DFT results

compound  space group  case  functional  remark  result  lab value
SnAgAu  F-43m, cubic  -  DFT (LDA)  -  V/N 21.1 A^3/atom  -
Pt6VTa  Cmmm, orthorhombic  biaxially strained by +0.8% in the (001) plane  HSE12s  -  calculated energy gap 0.00 eV  -
Rb2TiF6  Fm-3m  -  DFT-HSE06  -  V/N 18.4 A^3/atom  -
NiZrSi4  R-3m, rhombohedral  -  DFT-PBEsol  -  elastic constant C33 295.2 GPa; elastic constant C44 97.66 GPa; Hill-averaged Poisson ratio 0.273; aggregate compressional wave velocity V_P 7.171 km/s; polycrystalline transverse sound velocity 4.007 km/s; elastic Debye temperature θ_D 533.5 K  -
Ge6S2Te3Se  Cm, monoclinic  -  DFT-PBEsol  without LO-TO splitting  highest Γ-point phonon frequency 228 cm^-1  -
TaW3  Pmm2, orthorhombic  -  EAM (force field)  -  Voigt–Reuss–Hill shear modulus 121.5 GPa; Young's modulus (Voigt–Reuss–Hill average) 315.5 GPa; Hill-averaged Poisson ratio 0.298; aggregate compressional wave velocity V_P 4.842 km/s; polycrystalline transverse sound velocity 2.596 km/s; elastic Debye temperature θ_D 336.6 K  -
lanthanum tungsten nitride (LaWN3)  Cmcm, orthorhombic  -  HLE16  doubtful  average ε_∞ 9.277; polarization-averaged long-wavelength refractive index 3.046  -
SnTl2Te  I-42d, tetragonal  -  PET-OMat-S (machine-learned potential)  -  V/N 41.2 A^3/atom  -
scheelite hafnium germanate  -  -  DFT-PBEsol  -  bulk modulus 236 GPa  bulk modulus 242 GPa
Zn5PbS4Te2  Cm, monoclinic  -  DFT-HSE06  -  softest optical mode frequency at q = 0 (negative if unstable) 28.96 cm^-1  -
C15 Co2Ti  Fd-3m, cubic  +3% equibiaxial strain in (110), other strain components zero  PET-MAD-S 1.6 (machine-learned potential)  -  E(ε) − E(0) 27.15 meV atom⁻¹; average in-plane normal stress (+ tensile, − compressive) 11.53 GPa  -
Al4NbZr  F-43m, cubic  biaxially strained by +0.5% in the (001) plane  r²SCAN+rVV10  -  V/N 16.7 A^3/atom  -
SrMgIn2  Fm-3m  -  PET-OMAD-S (machine-learned potential)  -  Voigt–Reuss–Hill shear modulus 12.18 GPa; Young's modulus (Voigt–Reuss–Hill average) 32.80 GPa; elastic constant C11 45.85 GPa; elastic constant C12 30.67 GPa; elastic constant C44 16.72 GPa; Hill-averaged Poisson ratio 0.347  -
HgSn3Pb2Se6  Cm, monoclinic  -  DFT-HSE06  doubtful  hole effective mass m_h* harmonically averaged over directions 0.333 m₀  -
Zn2CaGe2  C2/m, monoclinic  -  SCAN  -  electronic density of states near the Fermi level (within about 0.2 eV) 0.161 states/eV per atom  -
InKO2  P63/mmc, hexagonal  -  DFT (LDA)  -  softest optical mode frequency at q = 0 (negative if unstable) 56.74 cm^-1; average ε_∞ 3.940; polarization-averaged long-wavelength refractive index 1.985; Δn (n_e − n_o) -0.170  -
Hg3MgS4  P-4m2, tetragonal  -  DFT-PBEsol  doubtful: two programs disagree under PBEsol  average lattice thermal conductivity at 300 K 1.453 W/m·K; basal-plane (⊥ c) lattice thermal conductivity at T = 300 K 1.709 W/m·K; average lattice thermal conductivity of the isotopically pure crystal at 300 K 1.465 W/m·K  -
Cd4ZnS2Te3  R3m, rhombohedral  -  r²SCAN+D3(BJ)  doubtful: it includes the strain energy of another functional's geometry  formation enthalpy -0.61 eV/atom  -
BiZnLiF6  P3, trigonal  -  DFT-r2SCAN  -  V/N 11.5 A^3/atom  -
CoFe  Amm2, orthorhombic  -  PBEsol+SOC  doubtful  magnetic moment 0.09 Bohr magnetons per atom  CoFe (ordered CsCl type, Pm-3m): saturation moment per atom 2.5 μB (298 K, atomically ordered, approximate value)
delafossite ScCuO2  R-3m  -  DFT-PBEsol  -  softest optical mode frequency at q = 0 (negative if unstable) 131.6 cm^-1; average ε_∞ 6.066; polarization-averaged long-wavelength refractive index 2.463; Δn (n_e − n_o) -0.165  -
β-dialuminium titanium pentaoxide  -  -  r²SCAN+D3(BJ)-ATM  -  calculated energy gap 3.47 eV  -
TeSeO4  Ima2, orthorhombic  -  DFT-r2SCAN  -  formation enthalpy -0.90 eV/atom  -
GaIn4As3Sb2  R3m, rhombohedral  biaxially strained by +1% in the (11-20) plane  DFT-PBEsol  -  softest optical mode frequency at q = 0 (negative if unstable) 26.03 cm^-1  -
Y2ScInN4  Cmmm  -1% uniaxial strain along [010]  RS-DDH  -  calculated energy gap 1.59 eV  -
V2ZrS4Se2  P-3m1, trigonal  biaxially strained by -2.25% in the (0001) plane  rVV10  -  V/N 20.2 A^3/atom  -
cadmium(II) selenide (CdSe)  P42/mnm, tetragonal  -  r²SCAN+D4  doubtful  static relative permittivity 9.2  CdSe (P63mc): static permittivity 9.7
ScSeF  P63/mmc, hexagonal  -  DFT-r2SCAN  -  formation enthalpy -2.77 eV/atom  -
CoNi3In4  Im-3m  -  HSE12  -  electronic density of states near the Fermi level (within about 0.2 eV) 0.197 states/eV per atom; spin polarisation in the vicinity of the Fermi level 8.00 %; max. atomic spin moment m_s 1.898 μ_B  -
Bi2CaO6  P-31m, trigonal  -  WC  -  V/N 15.1 A^3/atom  -
GaLi2BS4  I-4, tetragonal  -  DFT-HSE06  -  calculated minimum direct band gap 4.042 eV  -
Au4Pd2Ba  I4/mmm, tetragonal  -  PET-MAD-S 1.6 (machine-learned potential)  -  Voigt–Reuss–Hill shear modulus 25.43 GPa; Young's modulus (Voigt–Reuss–Hill average) 70.34 GPa; elastic constant C11 129.2 GPa; elastic constant C12 103.8 GPa; elastic constant C13 68.33 GPa; elastic constant C33 163.9 GPa  -